First-principles data

We ran rSCAN on CdGa2SiAs4 (space group I-42m) (remark: doubtful: it includes the strain energy of another functional's geometry) and found that its energy of formation is -0.3 eV per atom.